| compound | space group | system | theory | remark | result |
|---|---|---|---|---|---|
| HfZrO4 | Pc | C on O's site next to Ti on Hf's site, polar orthorhombic phase, Hf and Zr in alternate (001) planes, charge +2, on the O site with 2 Hf at 2.04 to 2.13 Å and 1 Zr at 2.17 Å, atom: Ti with 6 O at 1.95 to 2.21 Å and 1 C at 1.98 Å, part of the defect | r2SCAN ΔSCF | such values missed their lab check, which had only other elements | ΔE<sub>B</sub>(Ti 2p) relative to Ti_Hf (q = 0) -1.30 eV; initial-state Ti 2p binding-energy shift with respect to the Ti_Hf defect with charge 0 -1.36 eV; core-hole screening contribution to the Ti 2p binding-energy shift with respect to substitutional Ti_Hf with charge 0 0.06 eV |
| rutile titanium(IV) oxide | - | scandium-for-titanium substitution, charge -1, atom: Ti with 6 O at 1.90 to 2.00 Å, 3.0 Å from the defect | PBEsol ΔSCF on r2SCAN geometries | such values missed their lab check, which had only other elements | Ti 2p core-level binding energy shift from the defect-free crystal -0.13 eV |
| orthorhombic Hf0.5Zr0.5O2 between TiN(111) electrodes | - | Ti atom (bonded to 1 O at 2.01 Å and 6 N at 2.17 to 2.24 Å; bonded to the added O; 2.5 Å into the electrode from the electrode's outer plane that the polarization points away from) at interstitial O (2.6 Å into the electrode from the electrode's outer plane that the polarization points towards) in a stack | r2SCAN ΔSCF | atoms' shifts narrowly missed their lab check; one small model of the interface; a lower structure may be missing; the stack's own moments are left out | Ti 2p CLS vs. the same atom with the defect absent 0.33 eV |
| TiN(001)/m-HfO<sub>2</sub>(010)/TiN(001) stack | - | Ti atom (bonded to 5 N at 2.02 to 2.17 Å and 1 O at 2.18 Å; bonded to the added O; 4.2 Å into the electrode from the electrode's outer plane) at O on N's site (4.2 Å into the electrode from the electrode's outer plane) in a stack | r2SCAN ΔSCF | atoms' shifts narrowly missed their lab check; one small model of the interface; the stack has a lower, rebuilt form | Ti 2p CLS vs. the same atom with the defect absent -0.02 eV |